When orthorhombic RbCeCdTe3 in Cmcm, #63 is calculated with r2SCAN+rVV10 shifted to the HSE06 gap, the refractive index at 589 nm for light polarized along a is 2.54, the refractive index n along [010] at λ = 589 nm is 2.41 and the nc(589 nm) is 2.54.

We ran r2SCAN+U shifted to the HSE06 gap on InV2O6 in P-1 and found that its refractive index at 589 nm for light polarized at 44° to b is 2.37, its index of refraction at 29° to the a-axis for a wavelength of 589 nm is 2.67 and its principal refractive index at 589 nm (axis inclined 5° to c) is 2.83.